Calculated properties

The (111) surface of cubic Ni8N (No. 225) (8.2 Å film) was studied in r2SCAN+rVV10, where its work function equals 5.23 eV. The (11-20) surface of trigonal Ti4CP2N (No. 164) (6.3 Å film) was studied in DFT-LDA, where its work function equals 4.12 eV. A (010)-cut slab of PdNi2P (about 8 Å thick (on the ordered crystal's own axes), with Rh for the outermost Pd) was studied in HSE, where its work function equals 4.54 eV. Within DFT-LDA, the (100) surface of GeSiCSn (Pmm2) (16.2 Å film) (remark: doubtful) is found to have a work function of 4.92 eV.